| compound | case | functional | remark | standard Gibbs free energy change at 25 °C [kJ mol⁻¹] |
|---|---|---|---|---|
| aqueous conversion of [In(CH4N2S)(H2O)5]³⁺ (octahedral, singlet, ligand bound by 1 S) to [In(CH4N2S)(H2O)6]³⁺ (pentagonal bipyramidal, singlet, ligand bound by 1 S) | balanced by liquid water; ligand, in any protonation state: thiourea | PBE0-D3(BJ)/SMD//B3LYP-D4 with no outer waters | not checked against measurements | 23.4 |
| aqueous conversion of [Mg(NH2OH)(H2O)5]²⁺ (octahedral, singlet, ligand bound by 1 O on N, protonated at amine N) to [Mg(NH2OH)(H2O)5]²⁺ (octahedral, singlet, ligand bound by 1 amine N, protonated at O on N) | ligand, in any protonation state: hydroxylamine | PBE0-D3(BJ)/SMD//B3LYP-D4 with no outer waters | not checked against measurements | -2.3 |